Simulation summary

* Si–Ge bond-breaking step for Si(OSiH3)3-GeH3 + HF2⁻ in aqueous solution (cluster model of the SiGe underlying the native oxide), associative pathway, 3 additional explicit waters, etchant concentration 1 mol/L: ωB97M-V/SMD//B3LYP-D4 (remark: this method missed its lab check) Eel(reactant complex) − Eel(separated reactants) -28.3 kJ/mol, electronic energy change from the separated reactants to the first transition state (forming the Si-F bond) -29.6 kJ/mol, ΔE_elec of the first intermediate (adduct) vs. separated reactants -39.5 kJ/mol, electronic energy of TS2 (Si-Ge bond cleavage) relative to the separated reactants -17.5 kJ/mol, INT2 electronic energy relative to infinitely separated reactants (bond broken, new substituent on the central atom) -38.4 kJ/mol, electronic energy of the third transition state (2 hydrogen transfers) with respect to the isolated reactants -29.7 kJ/mol
* the aqueous cleavage of the In-P bond of In(OH)2(H2O)-PH2 (a cluster model of InP) by water, 4 further explicit waters, in pure water, hydrolysis: LC-ωPBE-D3(BJ)/SMD//B3LYP-D4 (remark: this method missed its lab check; the change with temperature is unreliable; rough, as its top isn't a saddle; the metal has fewer neighbors than in many solids, so may react far more easily than its film; the metal may hold too few waters; ωB97M-V's barriers on metals are below measured ones) log10 of the per-bond transition state theory rate in s⁻¹ at 80 °C in pure H2O -4.0, log10 of the per-bond transition state theory rate in s⁻¹ at 160 °C in pure H2O -2.6